Computed values

Calculations on the decomposition of surface-bound HCOOH to surface-bound HCOO and H on Ru(0001) with 9.8 coadsorbed CO per nm² (1.02 nm² cell) with optB88-vdW//rev-vdW-DF2 (remark: not checked against measurements) yield a reaction energy E_rxn, non-interacting separate adsorbates of -0.38 eV.
With r2SCAN+rVV10, we obtain for the reaction GeH3* → GeH2* + H* (decomposition of an adsorbed fragment; the group's H moves to a surface Si atom that is three or more bonds from its site, and its Ge atom bonds to a surface Si atom that is two bonds from its site) at the two atoms of one dimer (Si-GeH3 and Si-H) on otherwise clean Si(001)-2×1 (2.36 nm² cell) (remark: not checked against measurements) a reaction energy to the product, at the best site found of -1.05 eV.
With RPBE//r2SCAN+rVV10, we obtain for the reaction Ru(cymene)(chd) → RuC16H20* + H* + H* (in which further bonds part too; Ru(cymene)(chd) = (1,3-cyclohexadiene)(p-cymene)ruthenium) on clean tungsten (110) surface (1.13 nm² cell) (remark: not checked against measurements; other bonds change too) a ΔE_rxn (separated reactants → adsorbed products, surface annealed) of -3.36 eV.
With RPBE//rev-vdW-DF2, we obtain for the elementary step Ti(NH2)Br2* → TiBr2* + NH2* on TiN(100) with mixed N/Ti termination (remark: this method puts whole depositions too far uphill) a reaction energy E_rxn, non-interacting separate adsorbates of 1.05 eV.
With optB88-vdW//r2SCAN+rVV10, we obtain for the reaction Mo(cht)(CO)3 → Mo(cht)(CO)3* (between the inhibitors; Mo(cht)(CO)3 = tricarbonyl(cycloheptatriene)molybdenum) at a full inhibitor layer of (dimethylamino)trimethylsilane (bound by SiMe3(NMe2) → SiC5H14N* + ½ H2; 2.0 per nm²) on clean molybdenum (110) surface (1.54 nm² cell) (remark: not checked against measurements; the inhibitors move aside, over an unknown barrier) an E(adsorbed products) − E(separated reactants) of -4.09 eV.
Calculations on the reaction H* + H* → H2(g) (recombinative desorption) at neighbouring atoms of two dimers in one row (Ge-H and Ge-H) on otherwise clean germanium(001)-2×1, strained by −1.5% in-plane (2.48 nm² cell) with rev-vdW-DF2//r2SCAN+rVV10 (remark: not checked against measurements) yield a reaction energy with products at infinite separation of 0.60 eV, a reaction energy, final state = products on the surface before desorption of 0.54 eV and a desorption energy of the volatile product of 0.06 eV.
Calculations on AlH(CH3)F(a) → AlH(CH3)(a) + F(a) on the Al-terminated (110) face of Al3Ta with r2SCAN+rVV10//rev-vdW-DF2 (remark: this method puts whole depositions too far uphill) yield a reaction energy E_rxn, non-interacting separate adsorbates of 0.75 eV.
With optB88-vdW//rev-vdW-DF2, we obtain for CH2C(O)CHO* + O* → CH2C(O)CO* + OH* on Cu(111) (remark: not checked against measurements) a reaction energy E_rxn, non-interacting separate adsorbates of 0.04 eV.
Calculations on the etch step *Sr + *OH + HBr(g) → *Sr-Br + H2O(g) (HBr turning OH into H2O, with its Br going to Sr; once the site has reacted with 1 HBr) on SrO termination of the clean tetragonal SrTiO3(001) surface (1.21 nm² cell) with HSE06-D3(BJ)//r2SCAN+rVV10 (remark: not checked against measurements) yield a ΔE_rxn (separated reactants → separated products) of -1.24 eV.
With r2SCAN+rVV10//rev-vdW-DF2, we obtain for the reaction SiF* → F* + Si* on Si-terminated hexagonal MoSi2(10-11) (remark: not checked against measurements) a reaction energy E_rxn, non-interacting separate adsorbates of 0.06 eV.
Calculations on the reaction [C5H7O2]* + RuCpEt(CO)2 → [C5H7O2]Ru(C5H5)Et(CO)* + CO (RuCpEt(CO)2 = dicarbonyl(cyclopentadienyl)(ethyl)ruthenium) at a full inhibitor layer of acetylacetone (enol) (bound by Hacac + NH2* → C5H7O2* + NH3; 3.4 per nm²), less one molecule per cell, on amorphous Si3N4, surface groups: 4.3 NH2/nm² + 4.3 NH/nm² (1.16 nm² cell) with r2SCAN+rVV10 (remark: not checked against measurements; its edge-sharing tetrahedra may be unusually reactive; one patch of a glass that a learned potential made; the slab has a lower form) yield an E(adsorbed products) − E(separated reactants) of 0.90 eV.
With optB88-vdW//rev-vdW-DF2, we obtain for HCl* + O* → OH* + Cl* on RhAl (110), mixed Al–Rh terminated surface (remark: not checked against measurements) a reaction energy E_rxn, non-interacting separate adsorbates of -1.05 eV.
With ωB97M-V//r2SCAN+rVV10, we obtain for the reaction BuSH → SBu* + H* (by S-H scission, opening one of the surface's Si-O bonds; BuSH = butanethiol) on α-cristobalite SiO2(101) surface with 4.9 OCH3 groups per nm² (1.63 nm² cell) (remark: not checked against measurements) a ΔE_rxn (separated reactants → adsorbed products, surface annealed) of 1.01 eV.
Calculations on the reaction Al(C2H5)(Cp)* → Al(Cp)* + C2H5* on Al-terminated Al3Ti(110) with rev-vdW-DF2 (remark: this method puts whole depositions too far uphill) yield a reaction energy E_rxn, non-interacting separate adsorbates of 0.01 eV.
Calculations on the reaction O-H* + HfCp(NMe2)3 → O-Hf(C5H5)(NMe2)2* + HNMe2 (HfCp(NMe2)3 = (cyclopentadienyl)tris(dimethylamido)hafnium) on a-MoO3 with 4.1 OH/nm² (Mo native oxide model) (1.46 nm² cell) with HSE06-D3(BJ)//r2SCAN+rVV10 (remark: not checked against measurements; its electronic state is in doubt; one patch of a glass that a learned potential made) yield an E(adsorbed products) − E(separated reactants) of -2.22 eV and a ΔE_rxn (separated reactants → separated products) of -1.53 eV.
Calculations on the reaction HiPr-amd* → iPr-amd* + H* on Al-terminated θ-CuAl2(001) (HiPr-amd: N,N'-diisopropylacetamidine, iPr-amd: N,N'-diisopropylacetamidinate) with r2SCAN+rVV10//rev-vdW-DF2 (remark: not checked against measurements) yield a reaction energy E_rxn, non-interacting separate adsorbates of -0.01 eV.
Calculations on the surface step CoCl* + H* → Co* + HCl* on a CoSi(100) surface terminated by both Co and Si with r2SCAN+rVV10//rev-vdW-DF2 (remark: this method puts whole depositions too far uphill; the energy of spin polarization is rev-vdW-DF2's; the slab's lower magnetic state isn't used) yield a reaction energy E_rxn, non-interacting separate adsorbates of 1.90 eV.
With r2SCAN+rVV10, we obtain for the reaction OH* + aniline → NHPh* + H2O (surface group's replacement) on hydroxylated bixbyite Y2O3(111) surface with a bridging OH density of 3.1 nm⁻² (1.94 nm² cell) (remark: not checked against measurements; the product isn't quite the equation's) a ΔE_rxn from the separated reactants to the separated products of 0.68 eV, a reaction energy excluding product desorption (separated reactants to adsorbed products) of -0.69 eV and a desorption energy of the volatile product of 1.37 eV.
With r2SCAN+rVV10//rev-vdW-DF2, we obtain for the elementary step H2O* → OH* + H* on Cl-covered Rh(111) with 7.0 preadsorbed Cl atoms per nm² (1.01 nm² cell) (remark: not checked against measurements; the slab's lower magnetic state isn't used) a reaction energy E_rxn, non-interacting separate adsorbates of 1.01 eV.
With optB88-vdW//r2SCAN+rVV10, we obtain for the reaction Ru(EtCp)* + H2 → RuH* + EtCpH on amorphous HfO2 at a coverage of 6.7 OH/nm² after conversion of one O-H* site to O-Ru(EtCp)* by Ru(EtCp)₂ with release of EtCpH (1.19 nm² cell) (remark: not checked against measurements; one patch of a glass that a learned potential made; other bonds change too) a ΔE_rxn (separated reactants → separated products) of 2.52 eV.
With r2SCAN+rVV10//rev-vdW-DF2, we obtain for CHCC(C)CHCHC* + O* → CCHCHC(C)CC* + OH* on Ir(211) (remark: not checked against measurements) a reaction energy E_rxn, non-interacting separate adsorbates of 0.22 eV.
With r2SCAN+rVV10//rev-vdW-DF2, we obtain for CH3N(CH3)CHC(CH2)O* dissociation to CH3N(CH2)CHC(CH2)O* + H* on Ni-terminated δ-Ni2Si(100) (cell axes ordered b < a < c) (remark: not checked against measurements) a reaction energy E_rxn, non-interacting separate adsorbates of 0.37 eV.
With rev-vdW-DF2, we obtain for the dissociation of adsorbed CH3N(CH)CH2CN(CH3)CH3 into adsorbed CH3N(CH)CH2CN(CH2)CH3 and H on Co(0001) (remark: not checked against measurements) a reaction energy E_rxn, non-interacting separate adsorbates of -0.01 eV.
Calculations on the reaction O-H* + Ru(tmm)(CO)3 → O-Ru(CO)3(tmm·H)* (Ru(tmm)(CO)3 = tricarbonyl(trimethylenemethane)ruthenium) at a full inhibitor layer of butanethiol (bound by BuSH + OH* → C4H9S* + H2O; 5.2 per nm²), less one molecule per cell, on amorphous InGaZnO4 with 6.9 OH per nm² (1.16 nm² cell) with optB88-vdW//r2SCAN+rVV10 (remark: not checked against measurements; one patch of a glass that a learned potential made; the slab has a lower form) yield an E(adsorbed products) − E(separated reactants) of 1.78 eV.
Calculations on the reaction Mo((CH3)3CN)2(N(CH3)2)2* → Mo(CH3C(CH2)(CH3)N)((CH3)3CN)(N(CH3)2)2* + H* on Si-terminated Mo3Si(110) with rev-vdW-DF2 (remark: this method puts whole depositions too far uphill) yield a reaction energy E_rxn, non-interacting separate adsorbates of -0.11 eV.
With RPBE//rev-vdW-DF2, we obtain for the surface reaction HN(CH3)2_ads → N(CH3)2_ads + H_ads on Al3Sc(111), Al/Sc termination (remark: not checked against measurements) a reaction energy E_rxn, non-interacting separate adsorbates of 0.19 eV.
With r2SCAN+rVV10//rev-vdW-DF2, we obtain for the surface reaction CHNH2_ads → CHNH_ads + H_ads on NiSi(111), Ni/Si termination (remark: not checked against measurements) a reaction energy E_rxn, non-interacting separate adsorbates of -0.37 eV.
Calculations on the reaction Hf(NMe2)4 → Hf(NMe2)3* + NMe2* (Hf(NMe2)4 = tetrakis(dimethylamido)hafnium) at a full inhibitor layer of ethanol (bound by EtOH + OH* → C2H5O* + H2O; 5.6 per nm²), less one molecule per cell, on Cu2O(100) with 5.6 bridging OH per nm² (a model of copper's native oxide) (1.43 nm² cell) with optB88-vdW//r2SCAN+rVV10 (remark: not checked against measurements; other bonds change too) yield an E(adsorbed products) − E(separated reactants) of 0.42 eV.
With r2SCAN+rVV10//rev-vdW-DF2, we obtain for the reaction Ti(N(CH3)2)3(Cp)* + H* → Ti(N(CH3)2)2(Cp)* + HN(CH3)2* on Si-terminated C54-TiSi2(111) (remark: this method puts whole depositions too far uphill) a reaction energy E_rxn, non-interacting separate adsorbates of -0.76 eV.
Calculations on the reaction Si-O + H2O → Si-OH + H-O of one molecule with one Si-O bond in phosphosilicate glass (PSG) with P:Si = 1:8 (Si32P4O74 model) (at one 1.62 Å bond picked for a low transition state, with the attacked Si bonded to 4 O, and the leaving O to 2 Si at an angle of 132° to the bond) with rev-vdW-DF2 on r2SCAN+rVV10 geometries (remark: the same calculation in r2SCAN+rVV10 missed its lab check on reaction energies; the glass is a bond-switching model) yield an energy change on reaction, starting from the free gas and the gas-free glass (negative when favoured) of -0.31 eV.
With RPBE//rev-vdW-DF2, we obtain for the reaction CpH* → (Cp)* + H* on Mo/N-terminated β-Mo2N(001) (remark: not checked against measurements) a reaction energy E_rxn, non-interacting separate adsorbates of 0.25 eV.
With RPBE//rev-vdW-DF2, we obtain for the elementary step Hf(NH2)Cl4* → HfCl4* + NH2* on HfN(100) with mixed Hf/N termination (remark: this method puts whole depositions too far uphill; the program warned about an electronic state) a reaction energy E_rxn, non-interacting separate adsorbates of 0.41 eV.